First-principles data

According to r²SCAN+rVV10, the rubidium oxide Rb5O2 [C2/m] has a Wulff area fraction of the main facet family of 42 % and a Wulff shape flatness of 1.706.

At the r2SCAN meta-GGA level, the thulium zirconium nitride Tm4ZrN5 [I4/m] (remark: 100% if the elements aren't told apart) shows a Wulff area fraction of the main facet family of 66 %.

At the r2SCAN meta-GGA level, the ruthenium iridium oxide Ru7IrO16 [Immm] (remark: 52% if the elements aren't told apart) shows a Wulff area fraction of the main facet family of 45 %.

According to r2SCAN meta-GGA, Ta3NbRu2 intermetallic [Cmmm] (remark: 64% if the elements aren't told apart) has a Wulff area fraction of the main facet family of 39 %.

According to r2SCAN meta-GGA, Ru2Ir3 intermetallic [C2/c] (remark: 52% if the elements aren't told apart) has a Wulff area fraction of the main facet family of 19 %.

According to r²SCAN+rVV10, the lithium tin telluride LiSn3Te4 [Cmmm] (remark: 39% if the elements aren't told apart) has a Wulff area fraction of the main facet family of 20 %.

According to r²SCAN+rVV10, Pm4HgSe3 [I4/mmm] (remark: 92% if the elements aren't told apart) has a Wulff area fraction of the main facet family of 63 %.

At the r²SCAN+rVV10 level, the lithium scandium selenide LiSc3Se4 [I4/mmm] (remark: 100% if the elements aren't told apart) shows a Wulff area fraction of the main facet family of 68 %.